Calculated properties

Calculations on PbSrTi2O6 in P4mm with DFT-PBE yield a unit-cell edge length a of 3.929 Å and a cell parameter along the c axis of 8.181 Å.